Computed values

Crystal & Symmetry & Theory & Resistivity–mean free path product along the worst axis [×10⁻¹⁶ Ω m²] \\
\hline
Ba2NiAu & Amm2 & r²SCAN & 35.1 \\
Y$_{2}$Ni$_{3}$CuP$_{4}$ & P$\bar{4}$m2 & r²SCAN & 29.5 \\
Hf$_{3}$Ir$_{2}$Si$_{3}$ & Cmcm & r²SCAN & 19.1 \\
CaMgAu2Zn2 & P-3m1 & r²SCAN & 15.2 \\